Relaxed structures from a DFT study of atomic Cl adsorbed on Si-terminated NiSi2(111) precovered with 8.7 Cl per nm²

They can include metastable forms and reference structures, such as a clean host or a free molecule. Learned potentials proposed many of the starting structures, and made any amorphous part.

A slab (Cl11Ni36Si72), relaxed in rev-vdW-DF2 with the first 54 atoms held:
119
Lattice="11.5344 0 0 -5.7672 9.9891 0 0 0 27.5" pbc="T T F"
Si 0 2.22 6
Si 3.845 2.22 6
Si 7.69 2.22 6
Si -1.922 5.55 6
Si 1.922 5.55 6
Si 5.767 5.55 6
Si -3.845 8.879 6
Si 0 8.879 6
Si 3.845 8.879 6
Ni 1.922 1.11 6.785
Ni 5.767 1.11 6.785
Ni 9.612 1.11 6.785
Ni 0 4.44 6.785
Ni 3.845 4.44 6.785
Ni 7.69 4.44 6.785
Ni -1.922 7.769 6.785
Ni 1.922 7.769 6.785
Ni 5.767 7.769 6.785
Si 0 0 7.57
Si 3.845 0 7.57
Si 7.69 0 7.57
Si -1.922 3.33 7.57
Si 1.922 3.33 7.57
Si 5.767 3.33 7.57
Si -3.845 6.659 7.57
Si 0 6.659 7.57
Si 3.845 6.659 7.57
Si 1.922 1.11 9.139
Si 5.767 1.11 9.139
Si 9.612 1.11 9.139
Si 0 4.44 9.139
Si 3.845 4.44 9.139
Si 7.69 4.44 9.139
Si -1.922 7.769 9.139
Si 1.922 7.769 9.139
Si 5.767 7.769 9.139
Ni 0 0 9.924
Ni 3.845 0 9.924
Ni 7.69 0 9.924
Ni -1.922 3.33 9.924
Ni 1.922 3.33 9.924
Ni 5.767 3.33 9.924
Ni -3.845 6.659 9.924
Ni 0 6.659 9.924
Ni 3.845 6.659 9.924
Si 0 2.22 10.709
Si 3.845 2.22 10.709
Si 7.69 2.22 10.709
Si -1.922 5.55 10.709
Si 1.922 5.55 10.709
Si 5.767 5.55 10.709
Si -3.845 8.879 10.709
Si 0 8.879 10.709
Si 3.845 8.879 10.709
Si 3.869 0.003 12.292
Si 1.932 3.314 12.29
Si 5.789 3.333 12.27
Si 9.624 3.306 12.278
Si -3.799 6.646 12.287
Si 0.021 6.636 12.31
Si 3.872 6.645 12.308
Si -5.74 9.988 12.294
Si 1.95 9.988 12.289
Ni 0.004 2.209 13.036
Ni 3.867 2.224 13.029
Ni 7.688 2.213 13.02
Ni 5.824 5.551 13.004
Ni -3.81 8.881 13.04
Ni 3.878 8.892 13.046
Ni -1.895 5.501 13.066
Ni 1.939 5.51 13.073
Ni 0.02 8.887 13.058
Si 1.935 1.128 13.824
Si -1.905 7.73 13.776
Si 1.959 7.759 13.756
Si 5.8 7.764 13.836
Si 5.783 1.119 13.89
Si 9.607 1.131 13.905
Si 0.022 4.396 13.937
Si 3.911 4.435 13.861
Si 7.721 4.406 13.941
Si 3.926 2.214 15.44
Si 7.638 2.201 15.408
Si 5.883 5.57 15.38
Si -0.004 2.194 15.48
Si -1.884 5.417 15.529
Si 2.062 5.499 15.535
Si 0.046 8.816 15.497
Si -3.802 8.852 15.488
Si 3.927 8.893 15.503
Ni -1.889 7.671 15.997
Ni 2.017 7.731 15.976
Ni 1.954 1.107 16.055
Ni 4.038 4.448 16.132
Ni 5.835 7.756 16.102
Ni 5.773 0.979 16.172
Ni 9.582 1.136 16.181
Ni 0.173 4.414 16.214
Ni 7.697 4.363 16.282
Si 0.095 6.69 16.863
Si -1.978 9.86 16.891
Si 2.006 9.871 16.937
Si 0.027 0.005 16.999
Si 2.18 3.276 16.972
Si -3.785 6.628 16.995
Si 3.93 6.668 16.954
Si 9.046 2.943 17.614
Si 5.793 4.006 17.595
Cl 5.656 1.957 18.231
Cl -0.651 3.888 18.274
Cl 0.08 6.886 18.922
Cl 2.369 3.237 19.045
Cl -3.432 6.752 19.031
Cl 3.558 6.866 18.975
Cl 1.91 9.622 18.985
Cl -2.119 9.729 18.955
Cl 0.022 0.055 19.074
Cl 5.73 4.695 19.548
Cl 8.496 2.674 19.614

A slab (Cl11Ni36Si72), relaxed in rev-vdW-DF2 with the first 54 atoms held:
119
Lattice="11.5344 0 0 -5.7672 9.9891 0 0 0 27.5" pbc="T T F"
Si 0 2.22 6
Si 3.845 2.22 6
Si 7.69 2.22 6
Si -1.922 5.55 6
Si 1.922 5.55 6
Si 5.767 5.55 6
Si -3.845 8.879 6
Si 0 8.879 6
Si 3.845 8.879 6
Ni 1.922 1.11 6.785
Ni 5.767 1.11 6.785
Ni 9.612 1.11 6.785
Ni 0 4.44 6.785
Ni 3.845 4.44 6.785
Ni 7.69 4.44 6.785
Ni -1.922 7.769 6.785
Ni 1.922 7.769 6.785
Ni 5.767 7.769 6.785
Si 0 0 7.57
Si 3.845 0 7.57
Si 7.69 0 7.57
Si -1.922 3.33 7.57
Si 1.922 3.33 7.57
Si 5.767 3.33 7.57
Si -3.845 6.659 7.57
Si 0 6.659 7.57
Si 3.845 6.659 7.57
Si 1.922 1.11 9.139
Si 5.767 1.11 9.139
Si 9.612 1.11 9.139
Si 0 4.44 9.139
Si 3.845 4.44 9.139
Si 7.69 4.44 9.139
Si -1.922 7.769 9.139
Si 1.922 7.769 9.139
Si 5.767 7.769 9.139
Ni 0 0 9.924
Ni 3.845 0 9.924
Ni 7.69 0 9.924
Ni -1.922 3.33 9.924
Ni 1.922 3.33 9.924
Ni 5.767 3.33 9.924
Ni -3.845 6.659 9.924
Ni 0 6.659 9.924
Ni 3.845 6.659 9.924
Si 0 2.22 10.709
Si 3.845 2.22 10.709
Si 7.69 2.22 10.709
Si -1.922 5.55 10.709
Si 1.922 5.55 10.709
Si 5.767 5.55 10.709
Si -3.845 8.879 10.709
Si 0 8.879 10.709
Si 3.845 8.879 10.709
Si -1.907 3.307 12.29
Si 1.952 3.315 12.324
Si 5.796 3.294 12.29
Si -3.819 6.637 12.288
Si 0.043 6.65 12.288
Si 3.876 6.668 12.291
Si -1.881 9.947 12.296
Si -5.744 9.979 12.283
Si 1.95 9.975 12.27
Ni 7.714 2.183 13.05
Ni -1.889 5.539 13.022
Ni 5.796 5.524 13.012
Ni -3.821 8.845 13.026
Ni 3.868 8.896 13.036
Ni -0.008 2.198 13.051
Ni 3.9 2.157 13.051
Ni 1.968 5.577 13.067
Ni 0.064 8.854 13.059
Si 1.935 1.08 13.778
Si 0.033 4.432 13.784
Si 3.881 4.405 13.772
Si 7.727 4.405 13.781
Si -1.872 7.765 13.804
Si 5.766 7.757 13.811
Si 5.823 1.061 13.928
Si 1.981 7.784 13.949
Si 9.616 1.095 13.962
Si 5.838 5.505 15.428
Si 3.843 2.122 15.503
Si -0.016 2.206 15.512
Si 7.705 2.173 15.476
Si -1.86 5.545 15.462
Si 2.023 5.528 15.537
Si -3.845 8.813 15.461
Si 0.09 8.84 15.499
Si 3.867 8.905 15.45
Ni 1.877 1.055 16.01
Ni 3.918 4.329 15.999
Ni 0.079 4.441 16.018
Ni 7.771 4.424 16.013
Ni -1.885 7.755 16.037
Ni 5.767 7.72 16.058
Ni 5.751 1.082 16.214
Ni 2.033 7.705 16.25
Ni 9.61 1.122 16.315
Si 1.958 3.273 16.888
Si -1.845 3.414 16.944
Si 5.834 3.402 16.908
Si -3.805 6.638 16.938
Si 0.006 6.611 16.934
Si -2.046 9.923 16.92
Si 4.032 6.448 16.97
Si -5.711 9.92 16.974
Si 8.59 0.551 18.249
Cl 6.429 0.665 18.344
Cl 2.601 8.43 18.451
Cl 1.933 3.227 18.96
Cl 6.112 3.608 18.956
Cl -1.725 3.776 18.977
Cl 4.102 5.992 19.005
Cl -3.778 6.691 19.005
Cl -0.07 6.695 19.007
Cl -5.564 9.78 19.044
Cl -2.224 9.939 18.991
Cl 8.9 0.977 20.253

A slab (Cl11Ni36Si72), relaxed in rev-vdW-DF2 with the first 54 atoms held:
119
Lattice="11.5344 0 0 -5.7672 9.9891 0 0 0 27.5" pbc="T T F"
Si 0 2.22 6
Si 3.845 2.22 6
Si 7.69 2.22 6
Si -1.922 5.55 6
Si 1.922 5.55 6
Si 5.767 5.55 6
Si -3.845 8.879 6
Si 0 8.879 6
Si 3.845 8.879 6
Ni 1.922 1.11 6.785
Ni 5.767 1.11 6.785
Ni 9.612 1.11 6.785
Ni 0 4.44 6.785
Ni 3.845 4.44 6.785
Ni 7.69 4.44 6.785
Ni -1.922 7.769 6.785
Ni 1.922 7.769 6.785
Ni 5.767 7.769 6.785
Si 0 0 7.57
Si 3.845 0 7.57
Si 7.69 0 7.57
Si -1.922 3.33 7.57
Si 1.922 3.33 7.57
Si 5.767 3.33 7.57
Si -3.845 6.659 7.57
Si 0 6.659 7.57
Si 3.845 6.659 7.57
Si 1.922 1.11 9.139
Si 5.767 1.11 9.139
Si 9.612 1.11 9.139
Si 0 4.44 9.139
Si 3.845 4.44 9.139
Si 7.69 4.44 9.139
Si -1.922 7.769 9.139
Si 1.922 7.769 9.139
Si 5.767 7.769 9.139
Ni 0 0 9.924
Ni 3.845 0 9.924
Ni 7.69 0 9.924
Ni -1.922 3.33 9.924
Ni 1.922 3.33 9.924
Ni 5.767 3.33 9.924
Ni -3.845 6.659 9.924
Ni 0 6.659 9.924
Ni 3.845 6.659 9.924
Si 0 2.22 10.709
Si 3.845 2.22 10.709
Si 7.69 2.22 10.709
Si -1.922 5.55 10.709
Si 1.922 5.55 10.709
Si 5.767 5.55 10.709
Si -3.845 8.879 10.709
Si 0 8.879 10.709
Si 3.845 8.879 10.709
Si 0.027 -0.001 12.289
Si 7.713 0.004 12.292
Si -1.901 3.334 12.27
Si 1.934 3.306 12.278
Si 5.777 3.314 12.29
Si -3.818 6.645 12.308
Si 0.045 6.646 12.287
Si 3.866 6.636 12.31
Si -1.896 9.988 12.294
Ni -0.002 2.213 13.02
Ni 3.848 2.209 13.036
Ni 7.711 2.225 13.029
Ni -1.867 5.551 13.004
Ni -3.812 8.892 13.046
Ni 0.034 8.881 13.04
Ni 1.949 5.501 13.066
Ni 5.783 5.51 13.073
Ni 3.864 8.888 13.058
Si 5.779 1.128 13.824
Si 1.94 7.73 13.776
Si -1.89 7.765 13.836
Si 5.803 7.76 13.756
Si 1.917 1.131 13.905
Si 9.627 1.119 13.89
Si 0.031 4.406 13.941
Si 3.866 4.397 13.937
Si 7.755 4.436 13.861
Si -0.052 2.201 15.408
Si 7.77 2.215 15.44
Si -1.807 5.57 15.38
Si 3.84 2.195 15.48
Si 1.96 5.418 15.529
Si 5.906 5.5 15.535
Si 3.89 8.816 15.496
Si -3.764 8.894 15.503
Si 0.041 8.852 15.488
Ni 1.955 7.672 15.996
Ni 5.861 7.732 15.976
Ni 5.798 1.107 16.055
Ni 7.882 4.449 16.131
Ni -1.855 7.756 16.102
Ni 9.617 0.98 16.172
Ni 1.892 1.137 16.181
Ni 4.017 4.415 16.214
Ni 0.006 4.364 16.282
Si 3.939 6.691 16.863
Si -5.684 9.871 16.937
Si 1.866 9.861 16.891
Si 3.871 0.006 16.999
Si 6.024 3.276 16.972
Si 0.059 6.629 16.995
Si -3.76 6.669 16.954
Si 1.356 2.944 17.613
Si -1.897 4.007 17.595
Cl 9.5 1.958 18.231
Cl 3.193 3.889 18.274
Cl 3.924 6.887 18.921
Cl 6.213 3.237 19.045
Cl 0.412 6.753 19.031
Cl 7.402 6.866 18.975
Cl 5.754 9.622 18.985
Cl 1.725 9.729 18.955
Cl 3.866 0.056 19.074
Cl -1.96 4.695 19.547
Cl 0.806 2.675 19.614

A slab (Cl11Ni36Si72), relaxed in rev-vdW-DF2 with the first 54 atoms held:
119
Lattice="11.5344 0 0 -5.7672 9.9891 0 0 0 27.5" pbc="T T F"
Si 0 2.22 6
Si 3.845 2.22 6
Si 7.69 2.22 6
Si -1.922 5.55 6
Si 1.922 5.55 6
Si 5.767 5.55 6
Si -3.845 8.879 6
Si 0 8.879 6
Si 3.845 8.879 6
Ni 1.922 1.11 6.785
Ni 5.767 1.11 6.785
Ni 9.612 1.11 6.785
Ni 0 4.44 6.785
Ni 3.845 4.44 6.785
Ni 7.69 4.44 6.785
Ni -1.922 7.769 6.785
Ni 1.922 7.769 6.785
Ni 5.767 7.769 6.785
Si 0 0 7.57
Si 3.845 0 7.57
Si 7.69 0 7.57
Si -1.922 3.33 7.57
Si 1.922 3.33 7.57
Si 5.767 3.33 7.57
Si -3.845 6.659 7.57
Si 0 6.659 7.57
Si 3.845 6.659 7.57
Si 1.922 1.11 9.139
Si 5.767 1.11 9.139
Si 9.612 1.11 9.139
Si 0 4.44 9.139
Si 3.845 4.44 9.139
Si 7.69 4.44 9.139
Si -1.922 7.769 9.139
Si 1.922 7.769 9.139
Si 5.767 7.769 9.139
Ni 0 0 9.924
Ni 3.845 0 9.924
Ni 7.69 0 9.924
Ni -1.922 3.33 9.924
Ni 1.922 3.33 9.924
Ni 5.767 3.33 9.924
Ni -3.845 6.659 9.924
Ni 0 6.659 9.924
Ni 3.845 6.659 9.924
Si 0 2.22 10.709
Si 3.845 2.22 10.709
Si 7.69 2.22 10.709
Si -1.922 5.55 10.709
Si 1.922 5.55 10.709
Si 5.767 5.55 10.709
Si -3.845 8.879 10.709
Si 0 8.879 10.709
Si 3.845 8.879 10.709
Si -1.907 3.307 12.29
Si 1.952 3.315 12.324
Si 5.796 3.294 12.291
Si -3.819 6.637 12.288
Si 0.043 6.651 12.289
Si 3.875 6.668 12.291
Si -1.881 9.948 12.296
Si -5.745 9.978 12.283
Si 1.949 9.975 12.27
Ni 7.714 2.183 13.049
Ni -1.889 5.539 13.022
Ni 5.796 5.524 13.012
Ni -3.822 8.845 13.026
Ni 3.868 8.896 13.036
Ni -0.008 2.197 13.051
Ni 3.899 2.158 13.05
Ni 1.967 5.577 13.067
Ni 0.063 8.856 13.06
Si 1.935 1.081 13.778
Si 0.033 4.432 13.783
Si 3.88 4.405 13.772
Si 7.727 4.405 13.781
Si -1.872 7.765 13.803
Si 5.766 7.757 13.81
Si 5.822 1.062 13.929
Si 1.98 7.785 13.948
Si 9.617 1.094 13.962
Si 5.839 5.505 15.427
Si 3.868 8.904 15.449
Si 3.844 2.123 15.503
Si -0.014 2.204 15.511
Si 7.707 2.171 15.476
Si -1.859 5.543 15.461
Si 2.023 5.527 15.537
Si -3.844 8.813 15.461
Si 0.089 8.841 15.499
Ni 1.879 1.054 16.01
Ni 3.918 4.33 16
Ni 0.08 4.438 16.017
Ni 7.772 4.423 16.013
Ni -1.884 7.753 16.036
Ni 5.768 7.72 16.057
Ni 5.752 1.083 16.216
Ni 2.032 7.704 16.249
Ni 9.612 1.12 16.315
Si 1.959 3.273 16.889
Si -1.845 3.412 16.944
Si 5.834 3.405 16.909
Si -3.805 6.637 16.937
Si 0.005 6.608 16.933
Si -2.043 9.922 16.92
Si 4.033 6.448 16.97
Si -5.71 9.919 16.973
Si 8.591 0.552 18.249
Cl 6.431 0.679 18.35
Cl 2.586 8.431 18.446
Cl 1.938 3.225 18.96
Cl 6.108 3.62 18.957
Cl -1.727 3.769 18.979
Cl 4.102 6.004 19.007
Cl -3.773 6.69 19.005
Cl -0.07 6.686 19.006
Cl -5.562 9.775 19.043
Cl -2.22 9.931 18.992
Cl 8.906 0.967 20.255

A slab (Cl11Ni36Si72), relaxed in rev-vdW-DF2 with the first 54 atoms held:
119
Lattice="11.5344 0 0 -5.7672 9.9891 0 0 0 27.5" pbc="T T F"
Si 0 2.22 6
Si 3.845 2.22 6
Si 7.69 2.22 6
Si -1.922 5.55 6
Si 1.922 5.55 6
Si 5.767 5.55 6
Si -3.845 8.879 6
Si 0 8.879 6
Si 3.845 8.879 6
Ni 1.922 1.11 6.785
Ni 5.767 1.11 6.785
Ni 9.612 1.11 6.785
Ni 0 4.44 6.785
Ni 3.845 4.44 6.785
Ni 7.69 4.44 6.785
Ni -1.922 7.769 6.785
Ni 1.922 7.769 6.785
Ni 5.767 7.769 6.785
Si 0 0 7.57
Si 3.845 0 7.57
Si 7.69 0 7.57
Si -1.922 3.33 7.57
Si 1.922 3.33 7.57
Si 5.767 3.33 7.57
Si -3.845 6.659 7.57
Si 0 6.659 7.57
Si 3.845 6.659 7.57
Si 1.922 1.11 9.139
Si 5.767 1.11 9.139
Si 9.612 1.11 9.139
Si 0 4.44 9.139
Si 3.845 4.44 9.139
Si 7.69 4.44 9.139
Si -1.922 7.769 9.139
Si 1.922 7.769 9.139
Si 5.767 7.769 9.139
Ni 0 0 9.924
Ni 3.845 0 9.924
Ni 7.69 0 9.924
Ni -1.922 3.33 9.924
Ni 1.922 3.33 9.924
Ni 5.767 3.33 9.924
Ni -3.845 6.659 9.924
Ni 0 6.659 9.924
Ni 3.845 6.659 9.924
Si 0 2.22 10.709
Si 3.845 2.22 10.709
Si 7.69 2.22 10.709
Si -1.922 5.55 10.709
Si 1.922 5.55 10.709
Si 5.767 5.55 10.709
Si -3.845 8.879 10.709
Si 0 8.879 10.709
Si 3.845 8.879 10.709
Si -1.891 3.3 12.289
Si 1.944 3.313 12.299
Si 5.781 3.298 12.288
Si -3.824 6.643 12.311
Si 0.018 6.648 12.288
Si 3.872 6.646 12.286
Si -5.744 9.973 12.291
Si -1.9 9.972 12.293
Si 1.942 9.979 12.275
Ni 0.027 2.185 13.047
Ni 3.863 2.183 13.045
Ni 7.714 2.202 12.988
Ni 1.946 5.57 13.018
Ni 0.038 8.874 13.049
Ni 3.854 8.875 13.045
Ni -1.893 5.517 13.052
Ni 5.783 5.517 13.051
Ni -3.822 8.88 13.077
Si -1.878 7.753 13.78
Si 5.765 7.754 13.779
Si 1.947 1.102 13.946
Si 5.793 1.104 13.896
Si 9.634 1.103 13.896
Si 0.035 4.398 13.85
Si 3.858 4.397 13.85
Si 7.713 4.396 13.853
Si 1.949 7.764 13.921
Si 7.727 2.182 15.351
Si 1.958 5.477 15.375
Si 0.042 2.135 15.499
Si 3.876 2.134 15.498
Si -1.874 5.418 15.504
Si 5.789 5.417 15.502
Si -3.807 8.771 15.544
Si 0.088 8.824 15.481
Si 3.83 8.826 15.475
Ni -1.866 7.67 15.999
Ni 5.784 7.67 15.997
Ni 0.101 4.337 16.118
Ni 3.817 4.336 16.118
Ni 7.725 4.334 16.125
Ni 1.962 0.936 16.227
Ni 5.877 1.073 16.174
Ni 9.58 1.074 16.175
Ni 1.962 7.592 16.229
Si -0.045 6.506 16.916
Si 3.966 6.503 16.919
Si 7.723 6.561 16.903
Si -1.766 9.848 16.94
Si 5.686 9.847 16.936
Si -1.854 3.276 17.056
Si 5.766 3.275 17.058
Si 1.958 3.933 17.524
Si 7.727 0.662 17.583
Cl 1.955 1.933 18.299
Cl 1.964 8.594 18.274
Cl -0.482 6.662 18.928
Cl 4.405 6.654 18.932
Cl -3.806 6.709 18.964
Cl -1.657 9.736 19.012
Cl 5.582 9.727 19.008
Cl -1.469 3.46 19.09
Cl 5.379 3.451 19.092
Cl 1.957 4.749 19.438
Cl 7.726 1.35 19.545

A slab (Cl10Ni36Si72), relaxed in rev-vdW-DF2 with the first 54 atoms held:
118
Lattice="11.5344 0 0 -5.7672 9.9891 0 0 0 27.5" pbc="T T F"
Si 0 2.22 6
Si 3.845 2.22 6
Si 7.69 2.22 6
Si -1.922 5.55 6
Si 1.922 5.55 6
Si 5.767 5.55 6
Si -3.845 8.879 6
Si 0 8.879 6
Si 3.845 8.879 6
Ni 1.922 1.11 6.785
Ni 5.767 1.11 6.785
Ni 9.612 1.11 6.785
Ni 0 4.44 6.785
Ni 3.845 4.44 6.785
Ni 7.69 4.44 6.785
Ni -1.922 7.769 6.785
Ni 1.922 7.769 6.785
Ni 5.767 7.769 6.785
Si 0 0 7.57
Si 3.845 0 7.57
Si 7.69 0 7.57
Si -1.922 3.33 7.57
Si 1.922 3.33 7.57
Si 5.767 3.33 7.57
Si -3.845 6.659 7.57
Si 0 6.659 7.57
Si 3.845 6.659 7.57
Si 1.922 1.11 9.139
Si 5.767 1.11 9.139
Si 9.612 1.11 9.139
Si 0 4.44 9.139
Si 3.845 4.44 9.139
Si 7.69 4.44 9.139
Si -1.922 7.769 9.139
Si 1.922 7.769 9.139
Si 5.767 7.769 9.139
Ni 0 0 9.924
Ni 3.845 0 9.924
Ni 7.69 0 9.924
Ni -1.922 3.33 9.924
Ni 1.922 3.33 9.924
Ni 5.767 3.33 9.924
Ni -3.845 6.659 9.924
Ni 0 6.659 9.924
Ni 3.845 6.659 9.924
Si 0 2.22 10.709
Si 3.845 2.22 10.709
Si 7.69 2.22 10.709
Si -1.922 5.55 10.709
Si 1.922 5.55 10.709
Si 5.767 5.55 10.709
Si -3.845 8.879 10.709
Si 0 8.879 10.709
Si 3.845 8.879 10.709
Si 0.033 0 12.281
Si -1.905 3.324 12.272
Si 1.935 3.305 12.276
Si 5.771 3.311 12.289
Si -3.818 6.645 12.307
Si 0.041 6.641 12.284
Si 3.865 6.642 12.297
Si -1.893 9.98 12.302
Si 1.939 9.988 12.286
Ni -0.001 2.213 13.026
Ni 3.844 2.204 13.049
Ni 7.705 2.219 13.032
Ni -1.871 5.538 13.003
Ni 3.864 8.896 13.041
Ni 1.949 5.506 13.057
Ni 5.78 5.511 13.063
Ni -3.811 8.887 13.059
Ni 0.037 8.864 13.059
Si 5.776 1.117 13.829
Si 1.951 7.724 13.817
Si 5.797 7.762 13.772
Si 1.914 1.126 13.931
Si 9.625 1.115 13.898
Si 0.037 4.409 13.943
Si 3.863 4.396 13.937
Si 7.743 4.433 13.861
Si -1.894 7.753 13.857
Si -0.057 2.204 15.418
Si 7.749 2.206 15.447
Si -1.817 5.549 15.374
Si 3.893 8.832 15.439
Si 3.838 2.191 15.514
Si 1.973 5.424 15.488
Si 5.89 5.51 15.499
Si 0.045 8.822 15.51
Si -3.764 8.892 15.522
Ni 5.852 7.739 16
Ni 5.787 1.077 16.061
Ni 7.858 4.442 16.129
Ni -1.86 7.727 16.131
Ni 1.978 7.664 16.054
Ni 9.604 0.989 16.178
Ni 1.892 1.141 16.219
Ni 4.018 4.415 16.217
Ni 0.013 4.37 16.282
Si 3.942 6.72 16.856
Si 1.871 9.862 16.907
Si 5.991 3.272 16.96
Si -3.784 6.647 16.972
Si 0.065 6.612 17.02
Si 5.821 9.878 16.953
Si -1.901 9.971 17.011
Si 1.377 2.969 17.629
Si -1.9 4.026 17.582
Cl 9.49 1.99 18.243
Cl 3.132 4.104 18.317
Cl 6.158 3.168 19.031
Cl 0.53 6.725 19.042
Cl 7.224 6.774 18.976
Cl 5.545 9.507 18.981
Cl 1.732 9.735 18.974
Cl 3.843 0.004 19.086
Cl -1.945 4.771 19.514
Cl 0.828 2.597 19.612
